Simulation summary

compound & space group & case & functional & remark & result \\
\hline
ZnInGaO4 & R3m & Se on O's site, ordered model, (1 Ga + 3 Zn)-coordinated O site, neutral, 1e20 defects/cm³ & r2SCAN + T-matrix and Boltzmann transport & this method missed its lab check; the real, disordered material conducts heat much less well & mean phonon-defect scattering rate from the force-constant change alone (0.5 THz) 0.0072 ns⁻¹; mean phonon-defect scattering rate from the force-constant change alone (1 THz) 0.14 ns⁻¹; mean phonon-defect scattering rate from the force-constant change alone (1.5 THz) 1.2 ns⁻¹; mean phonon-defect scattering rate from the force-constant change alone (2 THz) 11 ns⁻¹; mean phonon-defect scattering rate from the force-constant change alone (3 THz) 58 ns⁻¹; mean phonon-defect scattering rate from the force-constant change alone (4 THz) 48 ns⁻¹ \\
3C-CSi & F$\bar{4}$3m & Zn$_{i}$ center, charge +2, no free-carrier scattering, 1e20 defects/cm³ & HSE06 (partly with r2SCAN force constants) + T-matrix and Boltzmann transport & the same calculation in r2SCAN missed its lab check on dopants that give free carriers; the defect's scattering is probably a little low & mean phonon-defect scattering rate from the force-constant change alone (2 THz) 0.10 ns⁻¹; mean phonon-defect scattering rate from the force-constant change alone (3 THz) 0.61 ns⁻¹; mean phonon-defect scattering rate from the force-constant change alone (4 THz) 2.3 ns⁻¹; mean phonon-defect scattering rate from the force-constant change alone (6 THz) 17 ns⁻¹; mean phonon-defect scattering rate from the force-constant change alone (8 THz) 85 ns⁻¹; mean phonon-defect scattering rate from the force-constant change alone (12 THz) 160 ns⁻¹ \\
wurtzite AlN & - & Ti$_{Al}$ center, charge +1, no free-carrier scattering, 1e20 defects/cm³ & PBEsol (partly with r2SCAN force constants) + T-matrix and Boltzmann transport & the same calculation in r2SCAN missed its lab check on dopants that give free carriers; the defect's scattering is probably a little low & mean phonon-defect scattering rate from the force-constant change alone (2 THz) 0.18 ns⁻¹; mean phonon-defect scattering rate from the force-constant change alone (3 THz) 0.86 ns⁻¹; mean phonon-defect scattering rate from the force-constant change alone (4 THz) 2.5 ns⁻¹; mean phonon-defect scattering rate from the force-constant change alone (6 THz) 13 ns⁻¹; mean phonon-defect scattering rate from the force-constant change alone (8 THz) 19 ns⁻¹; mean phonon-defect scattering rate from the force-constant change alone (12 THz) 18 ns⁻¹ \\
zincblende BN & - & H$_{i}$ center, neutral, 1 unpaired electron, 1e20 defects/cm³ & PBEsol (partly with r2SCAN force constants) + T-matrix and Boltzmann transport & the same calculation in r2SCAN missed its lab check; leaves out scattering by the defect's spin or reorientation; from a small supercell, whose images affect the defect strongly & mean phonon-defect scattering rate from the force-constant change alone (3 THz) 0.046 ns⁻¹; mean phonon-defect scattering rate from the force-constant change alone (4 THz) 0.16 ns⁻¹; mean phonon-defect scattering rate from the force-constant change alone (6 THz) 0.97 ns⁻¹; mean phonon-defect scattering rate from the force-constant change alone (8 THz) 4.0 ns⁻¹; mean phonon-defect scattering rate from the force-constant change alone (12 THz) 69 ns⁻¹; mean phonon-defect scattering rate from the force-constant change alone (16 THz) 74 ns⁻¹ \\
cubic BP & - & Sn$_{P}$ center, charge -1, no free-carrier scattering, 1e20 defects/cm³ & HSE06 (partly with r2SCAN force constants) + T-matrix and Boltzmann transport & the same calculation in r2SCAN missed its lab check on dopants that give free carriers & mean phonon-defect scattering rate from the force-constant change alone (1.5 THz) 0.0073 ns⁻¹; mean phonon-defect scattering rate from the force-constant change alone (2 THz) 0.022 ns⁻¹; mean phonon-defect scattering rate from the force-constant change alone (3 THz) 0.12 ns⁻¹; mean phonon-defect scattering rate from the force-constant change alone (4 THz) 0.44 ns⁻¹; mean phonon-defect scattering rate from the force-constant change alone (6 THz) 7.2 ns⁻¹; mean phonon-defect scattering rate from the force-constant change alone (8 THz) 46 ns⁻¹ \\
diamond (C) & - & Sc$_{C}$ center, charge -1, no free-carrier scattering, 1e20 defects/cm³ & PBEsol (partly with r2SCAN force constants) + T-matrix and Boltzmann transport & the same calculation in r2SCAN missed its lab check on dopants that give free carriers; from a small supercell, whose images affect the defect strongly & mean phonon-defect scattering rate from the force-constant change alone (4 THz) 7.8 ns⁻¹; mean phonon-defect scattering rate from the force-constant change alone (6 THz) 360 ns⁻¹; mean phonon-defect scattering rate from the force-constant change alone (8 THz) 250 ns⁻¹; mean phonon-defect scattering rate from the force-constant change alone (12 THz) 92 ns⁻¹; mean phonon-defect scattering rate from the force-constant change alone (16 THz) 190 ns⁻¹; mean phonon-defect scattering rate from the force-constant change alone (24 THz) 120 ns⁻¹ \\
alpha-Al2O3 & R-3c & As on Al's site, charge +2, no free-carrier scattering, 1e20 defects/cm³ & r2SCAN + T-matrix and Boltzmann transport & this method missed its lab check on dopants that give free carriers; the defect's scattering is probably a little low & mean phonon-defect scattering rate from the force-constant change alone (2 THz) 0.11 ns⁻¹; mean phonon-defect scattering rate from the force-constant change alone (3 THz) 0.59 ns⁻¹; mean phonon-defect scattering rate from the force-constant change alone (4 THz) 2.1 ns⁻¹; mean phonon-defect scattering rate from the force-constant change alone (6 THz) 19 ns⁻¹; mean phonon-defect scattering rate from the force-constant change alone (8 THz) 64 ns⁻¹; mean phonon-defect scattering rate from the force-constant change alone (12 THz) 120 ns⁻¹ \\
diamond cubic Si & Fd$\bar{3}$m & Ir$_{Si}$ center, charge +1, no free-carrier scattering, 1e20 defects/cm³ & HSE06 (partly with r2SCAN force constants) + T-matrix and Boltzmann transport & the same calculation in r2SCAN missed its lab check on dopants that give free carriers; from a small supercell, whose images affect the defect strongly & mean phonon-defect scattering rate from the force-constant change alone (1 THz) 0.029 ns⁻¹; mean phonon-defect scattering rate from the force-constant change alone (1.5 THz) 0.14 ns⁻¹; mean phonon-defect scattering rate from the force-constant change alone (2 THz) 0.43 ns⁻¹; mean phonon-defect scattering rate from the force-constant change alone (3 THz) 3.2 ns⁻¹; mean phonon-defect scattering rate from the force-constant change alone (4 THz) 36 ns⁻¹; mean phonon-defect scattering rate from the force-constant change alone (6 THz) 62 ns⁻¹ \\